DFT results

Compound; Space group; Functional; Remark; Result
Pd2As; Cmc21, orthorhombic; HSE06 + spin-orbit coupling; -; "number density of carriers of each sign without doping at room temperature 1.1e+21 cm⁻³; number density of carriers of each sign without doping at 600 K 1.2e+21 cm⁻³; number density of carriers of each sign without doping at 900 K 1.3e+21 cm⁻³"
Zn2GeSiAs4; I-42m, tetragonal; HSE06 + spin-orbit coupling; -; "number density of carriers of each sign without doping at room temperature 3.8e+15 cm⁻³; number density of carriers of each sign without doping at 600 K 4.6e+17 cm⁻³; number density of carriers of each sign without doping at 900 K 3.3e+18 cm⁻³"
Y2Ag2Te3Se; Cm, monoclinic; HSE06 + spin-orbit coupling; -; "number density of carriers of each sign without doping at 600 K 2.4e+14 cm⁻³; number density of carriers of each sign without doping at 900 K 2.5e+16 cm⁻³"
Bi2Se2S; Immm, orthorhombic; HSE06 + spin-orbit coupling; -; "number density of carriers of each sign without doping at room temperature 2.9e+17 cm⁻³; number density of carriers of each sign without doping at 600 K 4.1e+18 cm⁻³; number density of carriers of each sign without doping at 900 K 1.7e+19 cm⁻³"
Ag3PS4; Pmn21; r2SCAN + spin-orbit coupling; -; number density of carriers of each sign without doping at 900 K 4e+15 cm⁻³
half-Heusler ZrNiGe; -; HSE06 + spin-orbit coupling; -; "number density of carriers of each sign without doping at 600 K 6.1e+16 cm⁻³; number density of carriers of each sign without doping at 900 K 1.6e+18 cm⁻³"
YMoB4; Pbam; r2SCAN + spin-orbit coupling; The undoped crystal's own electrons and holes change the coefficient by 10 μV/K or more up to 10¹⁸ per cm³ at 300 K, up to 10¹⁹ at 600 K and up to 10²⁰ at 900 K, and the second set's often at heavier doping and lower temperature too. Those values, of which some even have their sign reversed, hang on the gap, and on giving electrons and holes the same relaxation time. r2SCAN usually makes a gap too narrow. HSE06 gives these bands a gap of 0.54 eV; "number density of carriers of each sign without doping at room temperature 1e+17 cm⁻³; number density of carriers of each sign without doping at 600 K 8.6e+18 cm⁻³; number density of carriers of each sign without doping at 900 K 5.2e+19 cm⁻³"
In4GeS4; Pa-3, cubic; r2SCAN + spin-orbit coupling; -; number density of carriers of each sign without doping at 900 K 2.6e+15 cm⁻³
Ca2ZnAsN; P21/m, monoclinic; HSE06 + spin-orbit coupling; -; number density of carriers of each sign without doping at 900 K 1.6e+16 cm⁻³
SbTeSe; C2/m, monoclinic; HSE06 + spin-orbit coupling; -; "number density of carriers of each sign without doping at room temperature 1.2e+17 cm⁻³; number density of carriers of each sign without doping at 600 K 3.7e+18 cm⁻³; number density of carriers of each sign without doping at 900 K 1.9e+19 cm⁻³"
ZnIn2SnP4; I-42m; HSE06 + spin-orbit coupling; -; number density of carriers of each sign without doping at 900 K 2.6e+15 cm⁻³
CuHg2GaS4; I-4, tetragonal; r2SCAN + spin-orbit coupling; The undoped crystal's own electrons and holes change the coefficient by 10 μV/K or more up to 10¹⁸ per cm³ at 300 K, up to 10²⁰ at 600 K and up to 10²⁰ at 900 K, and the second set's often at heavier doping and lower temperature too. Those values, of which some even have their sign reversed, hang on the gap, and on giving electrons and holes the same relaxation time. r2SCAN usually makes a gap too narrow. HSE06 gives these bands a gap of 0.97 eV; "number density of carriers of each sign without doping at room temperature 1.6e+17 cm⁻³; number density of carriers of each sign without doping at 600 K 2.5e+18 cm⁻³; number density of carriers of each sign without doping at 900 K 9.4e+18 cm⁻³"